DFT results

With r2SCAN+rVV10, we obtain for MnRh2O5H (P-6m2, no. 187) a net moment per magnetic atom from an unconstrained noncollinear calculation of 0.00 μ_B.

Calculations on K2Ag3AuTe3 (C2/m, no. 12) with r2SCAN+rVV10 yield a modulus of elasticity in shear of 8.4 GPa and a Young's modulus E of 23 GPa.

With r²SCAN, we obtain for ZrGe7 (Pmma, no. 51) a ΔEf of -0.1 eV atom⁻¹.

With r2SCAN+rVV10, we obtain for NbMn2 (I4/mmm, no. 139) (spin polarization neglected) a mean atomic volume of 13 Å³ per atom.